Ir(111)-(2×2)-O (θ = 1/4, fcc sites), Cl atom (in Cl4Nb; bonded to Nb, and to Ir of the surface; Cl-Nb 2.52 Å, Cl-surface Ir 2.42 Å; one of 2 alike) of reacted NbCl5 (split into Cl4Nb (on Ir and O) and Cl (on Ir)), coverage 0.98 per nm²
functional: r2SCAN on r2SCAN+rVV10 geometries
remark: other products may be lower
ground-state partial charge on Cl from Bader analysis: -0.46 e
Q_Bader of Cl (final state, incl. core-hole charge): 0.02 e
number of electrons gained by the adsorbate on core-hole formation from Bader analysis, which overestimates the charge transfer: 0.69
range (max − min) of Cl 2p3/2 shifts over like atoms in the initial-state approximation: 0.14 eV

α-cristobalite SiO2(101) with 4.9 single silanols per nm², reaction O-Ga(NMe2)2* + H → O-Ga(NMe2)* + HNMe2 (ligand's removal by a hydrogen atom; following O-H* + Ga(NMe2)3 → O-Ga(NMe2)2* + HNMe2; the grafted Ga is bonded to one O and one OH of the surface), 1.63 nm² cell
functional: RPBE//r2SCAN+rVV10
remark: not checked against measurements; the saddle may be that of another motion
activation energy from the adsorbed state: 0.09 eV
transition-state energy relative to the separated reactants: 0.19 eV
reverse barrier height with respect to the products in their adsorbed state: 2.09 eV
maximum uphill energy along the full pathway through desorption, from any state to any later one: 0.31 eV